Calculated properties

Cs2HgBr (Cmcm, orthorhombic)
functional: optB88-vdW
cell volume per atom: 51 Å³/atom

Ni5Ag (P4/mmm, tetragonal), in the unit cell of Ni5Cu
functional: PBEsol
net magnetic moment μ: 0.4 μB per atom

W3Ir (Pm-3n, cubic)
functional: LDA
electronic DOS in a window of about ±0.2 eV centered on the Fermi energy: 0.979 states/eV per atom

Ta3WMo2 (P4/mmm, tetragonal)
functional: optB88-vdW
ΔEf: -0.2 eV/atom

TaNSe (R-3m, rhombohedral)
functional: PBEsol0
calculated Eg: 1.3 eV

MnPt4 (I4/m, tetragonal)
functional: PBEsol+SOC
net magnetic moment μ: 0.8 μB per atom

Y2HfTi3Ir4 (C222)
functional: PBEsol
softest optical mode frequency at q = 0 (negative if unstable): 67.21 cm⁻¹

HfTi2Sn (Pmmm, orthorhombic)
functional: LDA
calculated Eg: 0.0 eV

TaVIr6Al4 (I4/mmm), +2.4% uniaxial strain along [001]
functional: rMS-RPBEl
calculated Eg: 0.0 eV

Cs2HgSnTe4 (I-42m, tetragonal)
functional: PBEsol
remark: without LO-TO splitting
ω_max(Γ): 184 cm⁻¹

MnInGaTe4 (I-4, tetragonal)
functional: r2SCAN
remark: not the ground state
ΔEf: -0.5 eV/atom

In2NAs (P3m1, trigonal), biaxial ε∥ = +3%, (10-10) plane
functional: LDA
remark: doubtful
average vF: 3.526 10⁵ m/s